Simulation summary

Calculations on a (001) slab of orthorhombic Ir₄CuB₃ (iridium copper boride) (Pmmm, orthorhombic) with RPBE yield a ΔE_ads of undissociated H₂O at the RPBE level of -0.14 eV.
With DFT-r2SCAN, we obtain for CuAu-ordered InAlAs2 (P-4m2) a volume of 25.5 Å^3/atom.